compound & functional & remark & κAF(100 K) [W m-1 K-1] & κAF(150 K) [W m-1 K-1] & κAF(200 K) [W m-1 K-1] & κAF(250 K) [W m-1 K-1] & κAF(400 K) [W m-1 K-1] & κAF(500 K) [W m-1 K-1] \\
\hline
amorphous Si95La5 oxide & r2SCAN+rVV10 & a learned potential made the glass; the cells have voids; this method failed its lab check; its conductivities tend to be low & 0.426 & 0.592 & 0.708 & 0.792 & 0.945 & 1.00 \\